cleavage of the In–As bond by aqueous OH⁻ in the InCl2(H2O)-AsH2 cluster model of InAs, 1 M etchant, +3 explicit H2O, hydrolytic cleavage; ωB97M-V/SMD//B3LYP-D4 (remark: this method missed its lab check; includes the metal's uptake of water; the metal may hold too few waters); electronic energy of the second transition state relative to the separated reactants (In-As breaks): -60.7 kJ/mol
cleavage of the Ge–Si bond by aqueous OH⁻ in the GeH(SiH3)F-SiH3 cluster model of SiGe, associative pathway, 3 additional explicit waters, etchant concentration 1 mol/L; ωB97M-V/SMD//B3LYP-D4 (remark: this method missed its lab check); electronic energy of the second transition state relative to the separated reactants (Ge-Si breaks): 38.2 kJ/mol; electronic energy of the second intermediate relative to the separated reactants (with the bond broken and a new group on the center): 12.0 kJ/mol; electronic energy of the third transition state relative to the separated reactants (H transfer): 34.6 kJ/mol
HF2⁻-induced Si–Si cleavage of SiH(SiH3)2-SiH3 in water (cluster model for Si), 1 extra explicit H2O, 1 M etchant, associative mechanism; ωB97M-V/SMD//B3LYP-D4 (remark: this method missed its lab check; no saddle was found, so a constrained structure stands in for it; with so few waters the separated reactants lie too high, so the etchant seems too reactive); electronic energy of the second transition state relative to the separated reactants (Si-Si breaks): 68.5 kJ/mol
the aqueous cleavage of the Sn-O bond of Sn(OH)F2-OSn(OH)3 (a cluster model of SnO2) by H3PO4, 3 further explicit waters, etchant at 1 mol/L, a path on which the metal first binds the new group; ωB97M-V/SMD//B3LYP-D4 (remark: this method missed its lab check; no saddle was found, so a constrained structure stands in for it; includes the metal's uptake of water; the metal may hold too few waters; forms with a further bridge, which can be much lower, were left out); electronic energy of the second transition state relative to the separated reactants (Sn-O breaks): -195.4 kJ/mol